First-principles data

compound	space group	method	formation energy [eV/atom]
FeRu2B	P-6m2	r2SCAN meta-GGA	-0.05